Simulation summary

Within r2SCAN+rVV10, MnSeS (R3m, No. 160) (at 600 K) is found to have a median speed (heat carriers along the worst direction) of 1.4 km/s and a median lifetime (heat carriers along the worst direction) of 19 ps.

calcio-olivine (Ca2SiO4) was studied in r²SCAN, where its highest polar longitudinal frequency equals 1014 cm-1.